Calculated properties

## bare Cu(111), reaction HfCp(NMe2)3 → C11H22HfN3* + H* (by C-H scission; HfCp(NMe2)3 = (cyclopentadienyl)tris(dimethylamido)hafnium) at a full inhibitor layer of butyltrihydroxysilane (bound by Si(nBu)(OH)3 → SiC4H11O3* + ½ H2; 5.4 per nm²), 1.48 nm² cell
optB88-vdW//r²SCAN+rVV10 results
remark: not checked against measurements; a surface atom is drawn up, over an unknown barrier; from a constrained structure, not a true saddle; the reference layer relaxed to a lower form
transition-state energy (relative to the separated reactants): 2.84 eV
activation barrier (from the adsorbed state): 3.60 eV
shift of the transition-state energy by the inhibitor (inhibited less uninhibited surface, each at its best site): 3.38 eV

## silicon (100)-(2×1) surface in which every dimer carries one NH2 group and one hydrogen atom (NH2 always on the same side of the row), tetrakis(dimethylamido)hafnium adsorbed on a full inhibitor layer of butanethiol (bound by BuSH + NH2* → C4H9S* + NH3; 3.4 per nm²), less one molecule per cell,, 1.18 nm² cell
transition-state theory on rev-vdW-DF2//r²SCAN+rVV10 results
remark: not checked against measurements; with estimated vibrations
Arrhenius activation energy of molecular desorption (250 °C): 0.64 eV
log10 of the rate constant of molecular desorption in s⁻¹ (150 °C): 11.4
log10 of the rate constant of molecular desorption in s⁻¹ (250 °C): 12.9

## clean (110) facet of W, reaction Si(OH)(OtBu)3 → Si(OH)(OtBu)2* + OtBu* (Si(OH)(OtBu)3 = tris(tert-butoxy)(hydroxy)silane) at a full inhibitor layer of (dimethylamino)trimethylsilane (bound by SiMe3(NMe2) → SiC5H14N* + ½ H2; 2.0 per nm²), less one molecule per cell,, 1.48 nm² cell
rev-vdW-DF2//r²SCAN+rVV10 results
remark: not checked against measurements
reaction energy (from the separated reactants to the adsorbed products): 0.03 eV

## bare TiN(100) surface, tris(cyclopentadienyl)lanthanum adsorbed on a full inhibitor layer of aniline (bound by aniline → C6H6N* + ½ H2; 4.5 per nm²), 1.78 nm² cell
rev-vdW-DF2//r²SCAN+rVV10 results
remark: not checked against measurements; its electronic state is in doubt
molecular adsorption energy (negative if bound): -0.70 eV

## a-Si3N4 with an areal density of 4.3 per nm² for NH2 and 4.3 per nm² for NH, reaction N-H* + Rh(acac)3 → N-Rh(acac)2* + Hacac (Rh(acac)3 = tris(acetylacetonato)rhodium), 2.33 nm² cell, gas at 10 Pa
transition-state theory on rev-vdW-DF2//r²SCAN+rVV10 results
remark: this method missed its lab check on sticking probabilities; a lower path may exist; its edge-sharing tetrahedra may be unusually reactive; one patch of a glass that a learned potential made; the slab has a lower form
Arrhenius activation energy of the reaction from the adsorbed state (250 °C): 1.56 eV
log10 of the rate constant of the reaction from the adsorbed state in s⁻¹ (250 °C): -2.7
log10 of the reverse rate constant in s⁻¹ (250 °C): 7.1
log10 of the reaction probability per collision (250 °C): -14.1

## amorphous Al2O3 with 7.2 OH per nm², carrying the product of Ru(chd)(CO)3 → Ru(chd)(CO)2* + CO, reaction Ru(chd)(CO)2* + H2 → Ru(chd)(CO)(H2)* + CO, 1.11 nm² cell
HSE06-D3(BJ)//r²SCAN+rVV10 results
remark: not checked against measurements; one patch of a glass that a learned potential made; the slab has a lower form
reaction energy (from the separated reactants to the adsorbed products): 1.00 eV
reaction energy (from the separated reactants to the separated products): 1.24 eV
desorption energy of the gaseous product: 0.23 eV

## amorphous MoO3 with 4.1 OH/nm² (model of the native oxide on Mo), reaction [C5H4N]H* + HfCl4 → [C5H4N]HfCl3* + HCl at a full inhibitor layer of pyridine (bound by pyridine → C5H4N* + H*; 2.0 per nm²), 1.46 nm² cell, gas at 10 Pa
transition-state theory on optB88-vdW//r²SCAN+rVV10 results
remark: not checked against measurements; from a constrained structure, not a true saddle; its electronic state is in doubt; one patch of a glass that a learned potential made; with estimated vibrations
log10 of the rate constant of the reaction from the adsorbed state in s⁻¹ (250 °C): -6.1

## amorphous HfO2 with 6.7 OH per nm², reaction O-H* + HfCl4 → O-HfCl3* + HCl at a full inhibitor layer of FC6H4NH2 (bound by FC6H4NH2 + OH* → C6H5NF* + H2O; 3.3 per nm²), 1.19 nm² cell
ωB97M-V//r²SCAN+rVV10 results
remark: not checked against measurements; one patch of a glass that a learned potential made
reaction energy (from the separated reactants to the separated products): -0.66 eV